Simulation summary

Q: What does r2SCAN+rVV10 give for C18H20N6O10 (C2)?
A: The stiffness matrix element C44 is 5.3 GPa, the stiffness matrix element C55 is 10.8 GPa, the stiffness matrix element C66 is 7.2 GPa, the stiffness matrix element C15 is 12.1 GPa, the stiffness matrix element C25 is 0.6 GPa and the stiffness matrix element C35 is 5.5 GPa.

Task: estimate the DFT-r2SCAN result for Sn3PdMg (C2/m).
Answer: stiffness matrix element C11 97.3 GPa, stiffness matrix element C12 51.0 GPa, stiffness matrix element C13 51.7 GPa, stiffness matrix element C22 106 GPa, stiffness matrix element C23 36.9 GPa and stiffness matrix element C33 100 GPa

Task: estimate the DFT-r2SCAN result for Pt4Rh5 (I4/mmm).
Answer: stiffness matrix element C11 446 GPa, stiffness matrix element C12 172 GPa, stiffness matrix element C13 217 GPa, stiffness matrix element C33 405 GPa, stiffness matrix element C44 147 GPa and stiffness matrix element C66 97.9 GPa

Q: What does DFT-r2SCAN give for V8CN2 (C2/m)?
A: The stiffness matrix element C46 is 16.3 GPa.